Simulation summary

When Ba2Au3Zn4Al intermetallic (P-4m2) is calculated with optB88-vdW, the density of states within about 0.4 eV of the Fermi energy is 0.494 states/eV per atom.